DFT results

With r2SCAN+rVV10 shifted to the HSE06 gap, we obtain for HfTeSe4 (C2/m) a calculated energy difference ΔE (absorption onset minus band gap) of 0.21 eV, a photon energy hν at the 10 per micron onset of direct absorption of 1.66 eV, an absorption coefficient at 589 nm from direct transitions of 41 per μm and an ideal PCE at 0.5 μm absorber thickness (direct transitions only) of 26.7 %.

With r2SCAN+U shifted to the HSE06 gap, we obtain for K4Fe4(PO4)5 (Cc) a calculated energy difference ΔE (absorption onset minus band gap) of 0.06 eV, a photon energy hν at the 10 per micron onset of direct absorption of 3.50 eV, an absorption coefficient at 589 nm from direct transitions of 0.00 per μm and an ideal PCE at 0.5 μm absorber thickness (direct transitions only) of 10.6 %.

With r2SCAN+U shifted to the HSE06 gap, we obtain for Co2F5 (Cc) a calculated energy difference ΔE (absorption onset minus band gap) of 0.02 eV, a photon energy hν at the 10 per micron onset of direct absorption of 2.31 eV, an absorption coefficient at 589 nm from direct transitions of 5.0 per μm and an ideal PCE at 0.5 μm absorber thickness (direct transitions only) of 14.5 %.

With r2SCAN+U+rVV10 shifted to the HSE06 gap, we obtain for KNaMoBr6 (P-31c) a calculated energy difference ΔE (absorption onset minus band gap) of 0.23 eV, a photon energy hν at the 10 per micron onset of direct absorption of 1.52 eV, an absorption coefficient at 589 nm from direct transitions of 5.5 per μm and an ideal PCE at 0.5 μm absorber thickness (direct transitions only) of 25.6 %.

With r2SCAN shifted to the HSE06 gap, we obtain for SrCaCu2As2 (P-3m1) a calculated energy difference ΔE (absorption onset minus band gap) of 0.64 eV, a photon energy hν at the 10 per micron onset of direct absorption of 2.07 eV, an absorption coefficient at 589 nm from direct transitions of 15 per μm and an ideal PCE at 0.5 μm absorber thickness (direct transitions only) of 8.7 %.

With r2SCAN+rVV10 shifted to the HSE06 gap, we obtain for C4H12Br4CuN2 (C2/c) a calculated energy difference ΔE (absorption onset minus band gap) of 0.01 eV, a photon energy hν at the 10 per micron onset of direct absorption of 2.38 eV, an absorption coefficient at 589 nm from direct transitions of 0.99 per μm and an ideal PCE at 0.5 μm absorber thickness (direct transitions only) of 18.1 %.

With r2SCAN+rVV10 shifted to the HSE06 gap, we obtain for RbCdP (P-6m2) a calculated energy difference ΔE (absorption onset minus band gap) of 0.12 eV, a photon energy hν at the 10 per micron onset of direct absorption of 1.85 eV, an absorption coefficient at 589 nm from direct transitions of 12 per μm and an ideal PCE at 0.5 μm absorber thickness (direct transitions only) of 26.1 %.

Calculations on Li3Tl3CrBr8 (C2/m) with r2SCAN+U+rVV10 shifted to the HSE06 gap yield a calculated energy difference ΔE (absorption onset minus band gap) of 0.02 eV, a photon energy hν at the 10 per micron onset of direct absorption of 4.63 eV, an absorption coefficient at 589 nm from direct transitions of 0.00 per μm and an ideal PCE at 0.5 μm absorber thickness (direct transitions only) of 8.0 %.